First-principles data

1. hydroxylated α-cristobalite SiO₂(101) (single silanols, 4.9 OH/nm²), N atom (in C4H12NSi; bonded to 2 C and Si; accepting an H bond from O) of the adsorbed product of the step O-H* + SiH2(NEt2)2 → O-SiH2(NEt2)* + HNEt2, coverage 0.61 × 10¹⁴ cm⁻²: r2SCAN ΔSCF on r2SCAN+rVV10 geometries (remark: its lab check passed, but had no case like this; the product may have lower forms) N 1s core-level binding energy (CLBE, from the surface's pre-adsorption vacuum level, aligned to one measured peak) 404.42 eV